First-principles data

Mn4Tl2O9 [#12] by PBE+U => maximum site-projected spin moment 3.540 μB
Ga3Ni2Eu [#63] by PBE+U => maximum site-projected spin moment 6.730 μB
Sn6Cu6V [#65] by DFT-PBE => maximum site-projected spin moment 2.400 μB
Mn2Ca2SbAs2 [#12] by DFT-PBE => maximum site-projected spin moment 3.620 μB
VCuRb4F8 [#123] by PBE+U => maximum site-projected spin moment 2.590 μB
VTiNb2S8 [#8], +3% biaxial strain in (001), no Poisson relaxation by DFT-HSE06 => maximum site-projected spin moment 1.633 μB
Mo2VCsO8 [#164], at a pressure of 2 GPa by PBE+U => maximum site-projected spin moment 1.737 μB
CrEu3C3 [#176] by PBE+U => maximum site-projected spin moment 6.640 μB
HfZrV2O8 [C222] by DFT-PBE => maximum site-projected spin moment 1.028 μB
InAg3Eu4As4 [#187] by DFT (LDA) => maximum site-projected spin moment 6.564 μB
Mo4AlSe8 [F-43m], started as F-43m by SCAN => maximum site-projected spin moment 0.238 μB
spinel Ti2MgO4, -1% biaxial strain parallel to (001) by HSEsol => maximum site-projected spin moment 0.874 μB